DFT results

We ran HISS on an O vacancy near the interface of amorphous Al2O3 on ZnO(11-20) (0.5 Å into the amorphous Al2O3 from interface 1, total charge +2, reaction: H in the O vacancy + H on a nearby anion → the vacancy + H2) (remark: one path at one site in one model; not checked against measurements) and found that its forward barrier is 0.88 eV.
We ran HISS on a Si DB backed by three Si atoms near the Si(001)/Al2O3 interface (0.9 Å into the Si from interface 1, the upper (001) face of Si against Al2O3, total charge 0, reaction: Si-H + HF → Si-F + H2) (remark: one path at one site in one model; the bonds that change differ from those named; not checked against measurements) and found that its forward barrier is 2.00 eV, its reverse barrier is 2.05 eV and its reaction energy (final less initial state) is -0.05 eV.
When a Ge DB backed by three Ge atoms near the Ge(001)/Al2O3 interface (0.7 Å into the Ge from interface 1, the upper (001) face of Ge against Al2O3, total charge 0, reaction: Ge• + H2O → Ge-OH + H) is calculated with r2SCAN meta-GGA (remark: one path at one site in one model; the released atom ends up bonded, not free; the start is hardly a minimum; not checked against measurements), the forward barrier is 0.01 eV.
When a near-interface As dangling bond with two As-Ga back bonds in Al2O3/As-terminated GaAs(001) (0.7 Å into the GaAs from interface 1, the upper As-terminated (001) face of GaAs against Al2O3, total charge 0, reaction: As• + H2 → As-H + H) is calculated with RPBE (remark: one path at one site in one model; a route with other bond changes is lower; the released atom ends up bonded, not free; not checked against measurements), the forward barrier is 0.48 eV.
When a Si dangling bond (three O back bonds) near the interface of SiO2 with the polar faces of 4H-SiC (4.6 Å into the amorphous SiO2 from interface 1, the Si face, (0001), of 4H-SiC against SiO2, total charge 0, reaction: Si-F + H2O → Si-OH + HF) is calculated with HISS (remark: one path at one site in one model; the bonds that change differ from those named; an end point may not be fully relaxed; not checked against measurements), the forward barrier is 1.66 eV, the reverse barrier is 1.25 eV and the reaction energy (final less initial state) is 0.41 eV.
When a regular Al-O bond near the interface of amorphous Al2O3 on amorphous InGa3Zn2O8 (1.9 Å into the amorphous Al2O3 from interface 1, total charge 0, reaction: Al-O + H2 → Al-H + H-O) is calculated with HSE06 hybrid DFT (remark: one path at one site in one model; not checked against measurements), the forward barrier is 0.84 eV, the reverse barrier is 0.12 eV and the reaction energy (final less initial state) is 0.73 eV.
When a regular Si-Si bond near the interface of nitrided SiO2 on Si(001) (1.2 Å into the Si from interface 1, total charge +1, reaction: Si-H-Si → Si-Si + H on a nearby anion) is calculated with HSE06 hybrid DFT (remark: one path at one site in one model; not checked against measurements), the forward barrier is 2.06 eV, the reverse barrier is 1.71 eV and the reaction energy (final less initial state) is 0.36 eV.
When Si• with Ge, O and Si back bonds near the interface of HfO2/SiO2 on Si0.75Ge0.25(001) coherently strained to Si (0.6 Å into the Si0.75Ge0.25 from interface 1, the upper (001) face of Si0.75Ge0.25 against SiO2, total charge 0, reaction: Si-H → H in one of that atom's back bonds) is calculated with HSE06 hybrid DFT (remark: one path at one site in one model; this method missed its lab check), the forward barrier is 2.21 eV, the reverse barrier is 0.04 eV and the reaction energy (final less initial state) is 2.17 eV.
We ran RPBE on a regular Si-O bond near the interface of monoclinic HfO2(001) on amorphous SiO2 (0.6 Å into the amorphous SiO2 from interface 1, total charge 0, reaction: Si-O + H2 → Si-H + H-O) (remark: one path at one site in one model; the bonds that change differ from those named; may include a change elsewhere in the stack; more than one step, with one saddle converged; not checked against measurements) and found that its forward barrier is 2.52 eV and its reverse barrier is 1.03 eV.
When a Si dangling bond (Si₂O back-bonds) near the interface of SiO2 with Si0.75Ge0.25(001) strained to the Si lattice (0.7 Å into the Si0.75Ge0.25 from interface 2, total charge 0, reaction: Si-H → bare Si + H on a nearby anion) is calculated with HISS (remark: one path at one site in one model; the same calculation in HSE06 missed its lab check), the forward barrier is 3.50 eV, the reverse barrier is 0.75 eV and the reaction energy (final less initial state) is 2.74 eV.
We ran LC-ωPBE on a Si dangling bond (backed by two Si and one O) near the interface of La-doped HfO2/SiO2 on Si(001) (0.5 Å into the Si from interface 1, the upper (001) face of Si against SiO2, total charge 0, reaction: Si• + H2 → Si-H + H) (remark: one path at one site in one model; the released atom ends up bonded, not free; may include a change elsewhere in the stack; the same calculation in HSE06 missed its lab check) and found that its forward barrier is 0.91 eV.
When V_O near the a-SiO2/a-InGaZnO4 interface (5.9 Å into the amorphous SiO2 from interface 2, total charge 0, reaction: Si-Si + H2 → Si-H + H-Si) is calculated with RPBE (remark: one path at one site in one model; may include a change elsewhere in the stack; not checked against measurements), the forward barrier is 2.62 eV, the reverse barrier is 1.80 eV and the reaction energy (final less initial state) is 0.82 eV.
When a near-interface Ge dangling-bond defect backed by one Ge and two Si at SiO2 on relaxed Si0.25Ge0.75(001) (1.4 Å into the Si0.25Ge0.75 from interface 1, total charge 0, reaction: Ge• + HF → Ge-F + H) is calculated with HISS (remark: one path at one site in one model; the released atom ends up bonded, not free; not checked against measurements), the forward barrier is 1.91 eV, the reverse barrier is 1.48 eV and the reaction energy (final less initial state) is 0.43 eV.
We ran HSE06 hybrid DFT on nitrogen vacancy near the SiO2/GaN(1-100) interface (1.7 Å into the GaN from interface 1, total charge +2, reaction: H in the N vacancy → the vacancy + H on a nearby anion) (remark: one path at one site in one model; not checked against measurements) and found that its forward barrier is 1.71 eV, its reverse barrier is 1.71 eV and its reaction energy (final less initial state) is -0.01 eV.
When regular O site near the interface between amorphous In3GaZn2O8 and amorphous HfO2 on top of it (0.5 Å into the amorphous In3GaZn2O8 from interface 1, total charge +1, reaction: O-H → H on another O, sought towards the channel's middle) is calculated with HSE06 hybrid DFT (remark: one path at one site in one model; the reactants have a lower arrangement; not checked against measurements), the forward barrier is 0.19 eV and the reaction energy (final less initial state) is -0.49 eV.
When V_O near the a-HfO2/a-InGaZn4O7 interface (2.0 Å into the amorphous InGaZn4O7 from interface 2, total charge +1, reaction: H in the O vacancy → the vacancy + H on a nearby anion) is calculated with HSE06 hybrid DFT (remark: one path at one site in one model; may include a change elsewhere in the stack; not checked against measurements), the forward barrier is 1.93 eV, the reverse barrier is 1.64 eV and the reaction energy (final less initial state) is 0.28 eV.